First-principles data

DFT (r2SCAN) predicts that TaRb2CsS2Se2 (Fmm2) has a mean distance from Cs to its 6 nearest neighbours of 3.667 Å.